DFT results

Within rSCAN, ZrSSe [P3m1] (remark: doubtful: it includes the strain energy of another functional's geometry) is found to have a formation energy of -1.7 eV per atom.

Ca substituting for Mg (site 2 of 2) in Mg3B2O6 [Pnnm] (1 in 12) was studied in vdW-DF (remark: doubtful: it includes the strain energy of another functional's geometry), where its substitutional energy equals -0.3 eV.

The (110) surface of half-Heusler MgNiBi [F-43m] (4.4 Å film) was studied in DFT (PBE), where its surface energy γ equals 0.8 J/m2.

Within PET-MAD-S 1.6 (machine-learned potential), TlBiSeTe [R3m] is found to have a volume of 33 A^3/atom.

Al4Sb3As [P-43m] was studied in PET-OMAD-S (machine-learned potential), where its shear modulus (VRH average) equals 30.52 GPa, its Young's modulus E in the Hill approximation equals 77.16 GPa, its Γ-point frequency of the computational cell's topmost phonon branch equals 349.3 cm^-1 and its mixing energy relative to AlSb and AlAs in the F4̄3m structure equals 17.43 meV atom⁻¹.

Sb substituting for As (next to 4 In) in In₃Ga₃P₄As₂ [P3m1] (sublattice concentration 1/6) was studied in DFT (PBE), where its computed E_LUMO − E_HOMO equals 0.000 eV.

In₂Ga₉GeAs₁₂ [P3m1] (middle pair) was studied in r2SCAN+D3(BJ) (remark: doubtful: it includes the strain energy of another functional's geometry), where its defect pairing energy (negative when pairing is favourable) equals 0.015 eV.

Within DFT (r2SCAN), ScGe₂SbS₅ [P3m1] is found to have a computed band-gap energy of 0.8 eV.

Within r2SCAN+rVV10, IrO₂ (iridium dioxide) [P4₂/mnm] is found to have a DOS within ~0.4 eV of E_F of 0.475 states/eV per atom.

Within HSE06@PBE, a neutral N vacancy in Ca2NF [R-3m] (28-atom cell) (remark: doubtful) is found to have a computed largest eigenvalue gap in the neighborhood of the Fermi level of 1.130 eV.

Al substituting for Ge (next to 1 Ge and 3 Si) in Ge3Si3C2 [P3m1] (1 in 12) was studied in GFN1-xTB (tight binding), where its DOS within ~0.4 eV of E_F equals 0.249 states/eV per atom.

A neutral Bi-on-Te antisite (next to 2 Bi and 1 Sb) in a sheet of BiSbTe3 (20-atom cell) was studied in DFT (PBEsol), where its thickness d from the bottommost to the topmost atom equals 7.621 Å, its mean outward NN displacement Δr around the defect equals -0.088 Å and its maximum host-atom displacement equals 0.121 Å.

Within DFT (r2SCAN), Au substituting for Cu in Cu [Fm-3m] (1 in 27) is found to have a DOS within ~0.4 eV of E_F of 0.270 states/eV per atom.

The (112̄0) surface of α-thallium metal (d_slab = 10.3 Å) was studied in DFT (PBE) (remark: doubtful), where its DOS within ~0.2 eV of E_F equals 0.545 states/eV per atom.

The (112̄0) surface of ZnGaPS [R3m] (d_slab = 3.8 Å) was studied in HSE06@PBE, where its computed band-gap energy equals 3.4 eV.

N substituting for O in cubic zirconium oxysulfide (sublattice concentration 1/8) was studied in DFT (LDA), where its substitutional energy equals 4.8 eV.